## amorphous InGaZnO4 of low density (4.75 g/cm³), In atom (bonded to 5 O; 3.70 Å from the defect) at an O vacancy holding one H (charge +1; as H on metal; the missing O was bonded to 3 In; nearest metals In at 2.2 Å, In at 2.2 Å, In at 3.0 Å, Zn at 3.2 Å and In at 3.7 Å)
r2SCAN meta-GGA results
remark: not checked against measurements; a learned potential made the glass; without the cell's charged background, about 0.2 eV higher per unit of positive charge; with the core hole its sign may differ
initial-state In 1s binding-energy shift (relative to its element's mean in the defect-free film): 0.02 eV
initial-state In 1s binding-energy shift (relative to the same atom without the defect): 0.10 eV